HSE06 run on trigonal Ba5Cr5O14 (No. 164) finished: net moment = 0.00 μB per atom